Computed values

vdW-DF-cx gives Sb substituting for S in Hf3SSe3Te2 (space group P3m1) (1 in 4) (remark: doubtful: it includes the strain energy of another functional's geometry) a ΔE_sub of 2.87 eV. r2SCAN+rVV10 gives barium at the lanthanum position (Ba_La) in LaNi2O4 (space group C2/c, No. 15) (1 in every 4 substituted) a ΔE_sub of 3.13 eV.